Calculated properties

crystal, symmetry, method, remark, "energy of mixing ΔE_mix (reference states: Al2GaP3 and Al2GaN3, both in space group Immm) [meV/atom]"
Al4Ga2PN5, No. 5, GGA-PBEsol, doubtful: the cell and its end members may not have kept one structure, 220.2